{"formula": "Sr0.875Ca0.125V3O7", "sg": "Pnma", "case": "random alloy", "xc": "r2SCAN+U", "atomic volume [A^3/atom]": 13.6}